First-principles data

Cl/Si<sub>1</sub>Ge<sub>1</sub>/H slab under 1.5% compressive strain with a hole density of 8×10¹² cm⁻² / r2SCAN meta-GGA / electric-field-induced band gap shift -52 meV / gate bias -1.62 V / capacitive effective thickness 1.63 nm
F|Ge2|F at +0.5% strain with 5×10¹² electrons per cm² / VASP (PBE, rigid bands) / electric-field-induced band gap shift -8 meV
F|Si2Ge1|Br with 6×10¹² electrons per cm² / r2SCAN meta-GGA / electric-field-induced band gap shift -108 meV
H|Si3|Cl at +1% strain with 18×10¹² holes per cm² / our DFT code (LDA, charged gate) / electric-field-induced band gap shift -46 meV / gate bias -1.77 V / capacitive effective thickness 1.73 nm
Cl|Si2Ge2|CN at +1% strain with 6×10¹² electrons per cm² / our DFT code (LDA, rigid bands) / electric-field-induced band gap shift -123 meV
H|Si3|Br at −2% strain with 19.5×10¹² electrons per cm² / VASP (PBE, rigid bands) / electric-field-induced band gap shift -57 meV
Cl|Si3|NC at −2% strain with 25×10¹² electrons per cm² / Quantum ESPRESSO (PBE, charged gate) / electric-field-induced band gap shift -9 meV / gate bias 1.68 V / capacitive effective thickness 1.48 nm
F|Ge2|Br at −1% strain with 5×10¹² electrons per cm² / our DFT code (LDA, charged gate) / electric-field-induced band gap shift -7 meV / capacitive effective thickness 2.38 nm
H|Ge2|Br at +0.18% strain with 21×10¹² electrons per cm² / r2SCAN meta-GGA / electric-field-induced band gap shift -47 meV / gate bias 2.81 V / capacitive effective thickness 1.88 nm
Cl|Si1Ge2Si2|F at +2% strain with 3.7×10¹² electrons per cm² / r2SCAN meta-GGA / electric-field-induced band gap shift 18 meV / gate bias -0.0442 V / capacitive effective thickness 1.94 nm
CH3|Ge1Si1|H at +0.4% strain with 16.5×10¹² holes per cm² / VASP (PBE, rigid bands) / electric-field-induced band gap shift 37 meV
Br–Si<sub>6</sub>–CH3 (n<sub>s</sub> = 1.2×10¹³ cm⁻²) / VASP (PBE, rigid bands) / electric-field-induced band gap shift -51 meV / gate bias 0.868 V / capacitive effective thickness 1.61 nm
CCH|Si1Ge3Si1|H at +2.1% strain with 4×10¹² holes per cm² / our DFT code (LDA, charged gate) / electric-field-induced band gap shift -17 meV / gate bias 0.811 V / capacitive effective thickness 2.20 nm
Br|Si5|Br at +2.1% strain with 4×10¹² holes per cm² / our DFT code (LDA, rigid bands) / electric-field-induced band gap shift -89 meV / gate bias -1.32 V / capacitive effective thickness 1.71 nm
2.6% compressively strained Br/Si<sub>3</sub>Ge<sub>1</sub>/H with a sheet electron concentration of 12×10¹² cm⁻² / our DFT code (LDA, charged gate) / electric-field-induced band gap shift -115 meV / capacitive effective thickness 1.43 nm
H|Si4Ge1Si1|H at +0.5% strain with 4×10¹² electrons per cm² / our DFT code (LDA, charged gate) / electric-field-induced band gap shift -168 meV